First-principles data

compound & space group & system & method & computed electronic band gap from the dielectric-dependent range-separated hybrid DD-RSH-CAM [eV] & measured \\
\hline
BN & F-43m & - & DD-RSH-CAM & 6.58 & band gap 6.4 eV (zincblende, 300 K, indirect) \\
K$_{7}$AsS$_{2}$ & No. 63 & against: water & DD-RSH-CAM & 2.27 & - \\
Ba2SrB3O3N3 & Cc & - & DD-RSH-CAM & 5.24 & - \\
Tl$_{2}$SnB$_{6}$O$_{12}$ & No. 148 & - & DD-RSH-CAM & 7.31 & - \\
Pb$_{2}$Sb$_{3}$O$_{9}$Br & No. 147 & - & DD-RSH-CAM & 3.86 & - \\
Rb2LiY4CuTa8O28 & C2 & - & DD-RSH-CAM & 4.85 & - \\
Rb$_{4}$Sn$_{2}$Te$_{7}$ & No. 15 & - & DD-RSH-CAM & 2.35 & - \\